When a (10-10) slab of Rh3Sn (P6_3/mmc, #194) (14.5 Å thin film) is calculated with r2SCAN+SOC (remark: doubtful), the D(E) averaged from about 0.2 eV below to about 0.2 eV above EF is 0.774 states/eV per atom.
When BaPdIn (C2/m) is calculated with PBEsol, the D(E) averaged from about 0.2 eV below to about 0.2 eV above EF is 0.652 states/eV per atom.
We ran PBEsol on a (100) slab of Ba6CaMg (I4/mmm, #139) (6.4 Å thin film) and found that its D(E) averaged from about 0.2 eV below to about 0.2 eV above EF is 1.314 states/eV per atom.
When the (110) surface of ScZr3Cu4 (P4/mmm) (6.8 Å film) is calculated with HSE06, the D(E) averaged from about 0.2 eV below to about 0.2 eV above EF is 0.733 states/eV per atom.
When CuO2Br (R-3m, #166) is calculated with HSE06, the D(E) averaged from about 0.2 eV below to about 0.2 eV above EF is 0.288 states/eV per atom, the spin polarization near the Fermi level is -41.01 % and the maximum site-projected spin moment is 0.889 μB.
When a (110) slab of La2Rh2Au (Cmmm, #65) (7.6 Å thin film) is calculated with HSE06, the D(E) averaged from about 0.2 eV below to about 0.2 eV above EF is 0.469 states/eV per atom.
When a (110) slab of Y3PdAg2 (P4/mmm, #123) (5.0 Å thin film) is calculated with optB86b-vdW, the D(E) averaged from about 0.2 eV below to about 0.2 eV above EF is 0.994 states/eV per atom.
When the (010) surface of CoFe2Se4 (C2/m) (6.9 Å film) is calculated with BEEF-vdW, the D(E) averaged from about 0.2 eV below to about 0.2 eV above EF is 0.694 states/eV per atom, the spin polarization near the Fermi level is -10.83 % and the maximum site-projected spin moment is 1.830 μB.